Task: estimate the result of a mean-field microkinetic model on rev-vdW-DF2 (worse than guessing on published processes) for AB-type Ir-on-Ir(100) thermal ALD (A = Ir(acac)3, B = O3) (doses: 10 Pa for 2 s then 100 Pa for 10 s, with 5 s purges, acac: acetylacetonate) (remark: this model missed its lab check; the model has no sink for the precursor's carbon, so any that stays limits growth; saturation is unsure, as dense layers rebuild the surface; etching; that may be false, as this functional puts deposition too far uphill; the outcome rests on a by-product's vapour pressure, which is very unsure; etching may be this functional's error).
Answer: net Ir loading per cycle at T = 400 °C -5.9 atoms/nm²